Computed values

Formula, Symmetry, System, Theory, Result
sapphire (alumina), -, "C on the Al site next to Ga on the Al site, charge +2, spin 1/2, about C1 symmetry, nucleus: Al with 5 O at 1.80 to 1.94 Å, 1.88 Å from the atom with the most spin", hybrid DFT (HSE06), ²⁷Al quadrupolar coupling constant 5.64 MHz; asymmetry parameter of the electric-field-gradient (EFG) tensor 0.79; atomic spin population (Voronoi partitioning) -0.004 electrons; atomic s spin population ρ_s (PAW sphere) -0.002 electrons; l = 1 component of the spin population in the atom's PAW sphere -0.004 electrons
wurtzite aluminum nitride, "P63mc, no. 186", "Ca on the Al site next to Si on the Al site, charge +1, spin 1/2, about C1 symmetry, nucleus: Al with 4 N at 1.86 to 1.90 Å, 1.9 Å from the atom with the most spin, the higher in isotropic coupling's size of 2 such", r²SCAN on HSE06 geometries, ²⁷Al quadrupolar coupling constant 5.49 MHz; atomic spin population (Voronoi partitioning) -0.006 electrons